Computed values

underdense amorphous InGaZnO₄ of density 4.75 g/cm³, O atom (bonded to 2 In, 1 Ga and 1 Zn; 3.92 Å from the defect) at interstitial H (charge -1; as a hydroxyl; nearest metals In at 2.5 Å, Zn at 2.6 Å, In at 2.8 Å, Zn at 2.8 Å and Zn at 2.8 Å) | r²SCAN (remark: not checked against measurements; a learned potential made the glass; metals trap two of the electrons, and in HSE06 such forms are almost never as stable as charge +1; includes a lasting rearrangement of the glass; without the cell's charged background, about 0.2 eV higher per unit of positive charge; with the core hole its sign may differ) | initial-state O 1s binding-energy shift (relative to its element's mean in the defect-free film) -0.52 eV | initial-state O 1s binding-energy shift (relative to the same atom without the defect) -0.47 eV